When ordered CsCaAs0.25P0.25Sb0.5 [I4mm] is calculated with r2SCAN-L, the enthalpy of formation is -1.0 eV per atom.
When RuZn3Cd3 intermetallic [C2/m] is calculated with HSE, the enthalpy of formation is 0.0 eV per atom.